4H-SiC (P63mc, No. 186), scandium incorporated on the silicon sublattice, Wyckoff 2a site, 4-fold coordinated by C, mean neighbour distance 1.88 Å | DFT-HSE06 (remark: not checked against measurements) | emission bandwidth at room temperature for electron capture by a center of charge 0: 0.49 eV